Simulation summary

G0W0@ωB97X-D3(BJ)//ωB97X-D3(BJ) predicts that gaseous Ta(NtBu)(NH2)3 (name: triamido(tert-butylimido)tantalum) (remark: not checked against measurements) has a binding energy of occupied level 13 (counted from the highest, with levels of like energy grouped) of 17.3 eV, a binding energy of occupied level 14 (counted from the highest, with levels of like energy grouped) of 22.0 eV, a binding energy of occupied level 15 (counted from the highest, with levels of like energy grouped) of 22.3 eV, a binding energy of occupied level 16 (counted from the highest, with levels of like energy grouped) of 25.6 eV and a binding energy of occupied level 17 (counted from the highest, with levels of like energy grouped) of 26.1 eV. HISS predicts that a near-interface O vacancy complexed with 2 F atoms at o-Hf0.5Zr0.5O2(100)/a-Al2O3 (in the amorphous Al2O3, 0.7 Å away from interface 1) (remark: one site in one model; a metastable level in HSE06; the same calculation in HSE06 missed its lab check) has a transition level above valence band of orthorhombic Hf0.5Zr0.5O2 (+1/0) of 1.68 eV. PBEsol on r2SCAN geometries gives Ta-site In in amorphous TaC (averaged over sites) (remark: not checked against measurements; a learned potential made the glass; some hops differ from the host atom's; sites were chosen for an easy hop of the host's atom) a binding energy to a neighbouring Ta vacancy (positive if they attract) of 0.70 eV. HSE06 on r2SCAN geometries predicts that a single interstitial Ti atom in a-Al3O3N (averaged over cells with only the lowest-energy site of each counted) (remark: not checked against measurements; a learned potential made the glass) has a transition level above valence band (+4/+3) of 2.14 eV, a transition level above valence band (+3/+2) of 2.60 eV, a transition level above valence band (+2/+1) of 3.39 eV and a transition level above valence band (+1/0) of 3.73 eV. hybrid DFT (HSE06) predicts that HfO2:Ba,Ta (3.12 and 6.25 cat%, respectively) in the monoclinic P21/c phase (fully relaxed, single Hf29Ta2BaO64 SQS) (remark: not checked against measurements) has a shortest edge of the pseudocubic cell of 5.147 Å, a middle edge of the pseudocubic cell of 5.190 Å and a longest edge of the pseudocubic cell of 5.314 Å. DFT (r2SCAN) predicts that an extra Cl atom in amorphous Ta75Si25 (in one cell, at the most stable site, with nearby atoms Ta 2.35, Ta 2.38, Ta 2.38, Ta 2.40, Ta 2.47, Ta 2.48 Å away) (remark: a most stable site has a host atom moved to another place, and a lower one may have been missed; a learned potential made the glass) has a Bader charge of Cl of -1.18 e, a rough partial volume of Cl of 12.5 Å³ and a largest displacement of a host atom (one of Si) of 1.95 Å. DFT (r2SCAN) predicts that Si diffusion along the Σ7 (21-30)[0001] symmetric tilt grain boundary in hcp Ru (remark: this method missed its lab check) has an activation energy including any defect formation (along [0001]) of 1.92 eV and an activation energy including any defect formation (along [4-510]) of 3.92 eV. DFT-PBEsol gives an interstitial molybdenum atom (Mo_i) in 3C-silicon carbide (F-43m, cubic) (minimum-energy geometry along the jump path) (remark: not checked against measurements) an isotropic principal value of the elastic dipole (positive if it expands the crystal) (charge 0) of 24.7 eV.